DFT results

| Formula | Symmetry | Case | Method | Remark | Result |
|---|---|---|---|---|---|
| monoclinic-phase HfO2(010) capacitor with W(110) electrodes and 5.6 excess O atoms per nm² | - | W atom (bonded to 2 O at 2.04 to 2.21 Å, 1 N at 2.14 Å and 6 W at 2.69 to 3.25 Å; bonded to the added N; in the electrode's outer plane) at N on O's site (1.7 Å into the monoclinic HfO2(010) from the electrode's outer plane) in a stack | r2SCAN ΔSCF | atoms' shifts narrowly missed their lab check; one small model of the interface | core-level W 4f binding-energy shift (relative to the same atom without the defect) 0.07 eV |
| SiOCH, modeled as methylated amorphous SiO2 with 2.8 Si-CH3 and 1.4 OH per nm² | - | N,N-dimethylaniline adsorbed, 1.45 nm² cell | transition-state theory on r2SCAN+rVV10 | not checked against measurements; one patch of a glass that a learned potential made; the slab may have a lower form | Arrhenius activation energy of molecular desorption (250 °C) 0.79 eV; log10 of the prefactor of molecular desorption in s⁻¹ (250 °C) 18.3; log10 of the rate constant of molecular desorption in s⁻¹ (150 °C) 8.9; log10 of the rate constant of molecular desorption in s⁻¹ (250 °C) 10.7; log10 of the rate constant of molecular desorption in s⁻¹ (350 °C) 11.9; log10 of the rate constant of molecular desorption in s⁻¹ (450 °C) 12.8 |
| interstitial O2 molecule in InGaZnO4 (amorphous) | - | charge -1, as a superoxide ion, with O bonded to In at 2.26 Å, and O bonded to Ga at 2.12 Å, In at 2.52 Å | DFT (r2SCAN) | a learned potential made the glass | O-O bond length 1.319 Å; highest harmonic wavenumber of the defect's atoms, with the host held 1159 cm-1; mean Bader charge of that O -0.40 e |
| single Ti-for-Nb substitution 0.7 Å under the terminating Si plane of NbSi2(10-12) | - | - | r2SCAN+rVV10 on rescaled rev-vdW-DF2 geometries | the same calculation in rev-vdW-DF2 missed its lab check on pure metals | substitution energy (Ti taken from solid Ti, Nb returned to solid Nb) -0.01 eV; segregation energy (from the like site 4.1 Å deep, negative if this site is favored) -0.12 eV |
| missing O atom with 2 H atoms added, near the boundary of amorphous Al2O3 on amorphous InGaZn4O7 | - | 2.2 Å into the amorphous InGaZn4O7 from interface 1 | DFT (r2SCAN) | one site in one model; shallow levels aren't counted; the passivant doesn't stay bonded at the defect; includes a wider rearrangement of the stack | stable charge with the Fermi level at the VBM of amorphous InGaZn4O7 4 e; stable charge with the Fermi level at the CBM of amorphous InGaZn4O7 2 e |
| gas-phase oxidative addition Ru(chd)(CO)2 + Si2H6 → Ru(SiH3)2(chd)(CO)2 | - | chd: 1,3-cyclohexadiene | ωB97X-D3(BJ) | - | Hirshfeld charge on the Ru in the first reactant 0.30 e; Si-Si distance (reacting bond in the second reactant) 2.33 Å; Si-Si Mayer bond order (reacting bond in the second reactant) 0.95; Hirshfeld charge on the Si at the reaction site in the second reactant 0.2 e |
| alpha-Al2O3 | - | C_{Al} center, charge +3, spin 1, about C1 symmetry, nucleus: Al with 6 O at 1.83 to 1.99 Å, 1.88 Å from the atom with the most spin | hybrid DFT (HSE06) | the isotropic part lacks core polarization | isotropic ²⁷Al hyperfine coupling a -12.7 MHz; axial ²⁷Al hyperfine coupling b (A∥ = a + 2b) 0.62 MHz |
| ferroelectric LiNbO3 | R3c | Mo_{Nb} center, in the growth that favours it most, with chemical potentials relative to the elements of -0.58 eV for Mo and -3.27 eV for Nb | r2SCAN with HSE06 band edges | not checked against measurements | formation energy with Fermi level at valence band top (charge +1) -3.04 eV; formation energy with Fermi level at valence band top (charge 0) 0.69 eV; formation energy with Fermi level at valence band top (charge -1) 4.59 eV; formation energy with Fermi level at valence band top (charge -2) 8.65 eV; formation energy with Fermi level in mid gap -0.52 eV |